We ran PBEsol on a Si_N center in rocksalt yttrium mononitride (sublattice concentration 1/27) and found that its energy of substitution is 5.8 eV. We ran PBEsol on Zn substituting for Mg in BaCa2Mg2Sn2 (R-3m) (1 in 8) and found that its energy of substitution is 0.0 eV. We ran LDA on a Bi_Se center (next to 1 Cd and 3 Zn) in CdZnSe₂ (C2) (sublattice concentration 1/18) (remark: doubtful: it includes the strain energy of another functional's geometry) and found that its energy of substitution is 2.7 eV. We ran BLYP on an Au_Ru center in Ru₂IrCuAl₂ (P4/mmm) (sublattice concentration 1/8) (remark: doubtful: it includes the strain energy of another functional's geometry) and found that its energy of substitution is -0.2 eV. We ran r2SCAN+D3(BJ) on a Sn_Mg center in Mg₂Sc₂Ir₄B (I4/mmm) (sublattice concentration 1/8) and found that its energy of substitution is 0.7 eV. When a Cl_Br center (next to 2 K, 3 Rb and 1 Tl) in Rb₂KTlBr₄ (P2/m) (sublattice concentration 1/16) is calculated with r²SCAN, the energy of substitution is -0.3 eV. When a Sr_Ba center (9-fold site) in Ba₃Hf₂O₇ (I4/mmm) (sublattice concentration 1/6) is calculated with r²SCAN, the energy of substitution is 0.1 eV. We ran r²SCAN on a Zn_Al center (site 3 of 3) in Ca₂Ag₄Al₅ (Fmmm) (sublattice concentration 1/15) and found that its energy of substitution is 0.0 eV. We ran HSE06 on an Y_La center in Mg₂LaAg (F4̄3m) (sublattice concentration 1/8) and found that its energy of substitution is 0.2 eV. When a Sb_Pt center (next to 6 S) in a sheet of Pt₃SeS₅ (sublattice concentration 1/9) is calculated with PBEsol, the energy of substitution is 1.0 eV. We ran r²SCAN on a Fe_Ti center in A15 Ti₃Au (sublattice concentration 1/24) (remark: doubtful: the cells may be in different spin or electronic states, so their differences needn't come from the stated change) and found that its energy of substitution is 0.5 eV. We ran r²SCAN on a Bi_Cd center in Cd₂HgO₃ (R3̄m) (sublattice concentration 1/8) (remark: doubtful) and found that its energy of substitution is 0.9 eV. We ran BEEF-vdW on a F_N center in La₃B₂N₄ (Immm) (sublattice concentration 1/16) (remark: doubtful: it includes the strain energy of another functional's geometry) and found that its energy of substitution is -2.2 eV. When a Mg_Cu center (site 2 of 2) in Ni₂Ag₂Cu₂Al₉ (P3m1) (sublattice concentration 1/6) is calculated with r²SCAN, the energy of substitution is 1.8 eV. When a Sb_P center in silver zinc phosphate (AgZnPO₄) (I4̄) (sublattice concentration 1/5) is calculated with vdW-DF-C09 (remark: doubtful: it includes the strain energy of another functional's geometry), the energy of substitution is 4.9 eV. We ran r²SCAN on an Ir_Rh center in Sr₂Rh₂Ga₃ (C2/m) (sublattice concentration 1/8) (remark: doubtful: the cells may differ in a second way, such as a distortion that only some of them made, so their differences needn't come from the stated change) and found that its energy of substitution is 0.1 eV.